compound	functional	remark	result
non-crystalline Zr–Si–La–O (20 at.% Zr, 10.5 at.% Si, 3.4 at.% La and 66.1 at.% O)	r2SCAN with HSE06's shift	a learned potential made the glass	calculated Tauc gap 5.413 eV; refractive index at 633 nm 1.969
non-crystalline SiC:H (31 at.% Si, 60 at.% C and 9 at.% H, 2.423 g/cm3)	r2SCAN+rVV10	a learned potential made the glass; this method failed its lab check; its conductivities tend to be low	Allen-Feldman thermal conductivity (100 K) 0.416 W/(m K); Allen-Feldman thermal conductivity (150 K) 0.645 W/(m K); Allen-Feldman thermal conductivity (200 K) 0.811 W/(m K); Allen-Feldman thermal conductivity (250 K) 0.927 W/(m K); Allen-Feldman thermal conductivity (400 K) 1.11 W/(m K); Allen-Feldman thermal conductivity (500 K) 1.17 W/(m K)